Calculated properties

reaction Ru(EtCp)* → Ru(cyclo[C(CH2CH3)CCHCHCH])* + H* on Ru(10-15)
functional: harmonic transition-state theory on optB88-vdW//rev-vdW-DF2
remark: the same calculation in rev-vdW-DF2 missed its lab check on barriers; the barrier may be far too high, as the path may not begin at the reactant's lowest pose
log10 of the forward rate constant in s⁻¹ (200 °C): 2.8
log10 of the forward rate constant in s⁻¹ (300 °C): 4.7
log10 of the forward rate constant in s⁻¹ (400 °C): 6.0
log10 of the backward rate constant in s⁻¹ (300 °C, per site at unit coverages): 4.8

surface reaction CC(O)O_ads → CO2_ads + C_ads over Mo(321)
functional: harmonic transition-state theory on optB88-vdW//rev-vdW-DF2
remark: the same calculation in rev-vdW-DF2 missed its lab check on barriers; the saddle has no imaginary mode on a rigid slab; the barrier may be too low, as DFT didn't follow the whole path
log10 of the forward rate constant in s⁻¹ (200 °C): 3.3
log10 of the forward rate constant in s⁻¹ (300 °C): 5.0
log10 of the forward rate constant in s⁻¹ (400 °C): 6.2
log10 of the backward rate constant in s⁻¹ (300 °C, per site at unit coverages): 4.7